| Formula | Space group | Case | Method | Result |
|---|---|---|---|---|
| Co<sub>2</sub>As<sub>2</sub>TeSe(001) surface | P2<sub>1</sub> | spin-unpolarized | r2SCAN+rVV10 | ionization energy 5.0 eV |
| TiFeGe2 | Pbam | (100) surface | r²SCAN | work function 4.2 eV |